Computed values

Q: What does r²SCAN give for BaZnSiO4 [P63]?
A: The volume per atom is 14.9 Å^3/atom.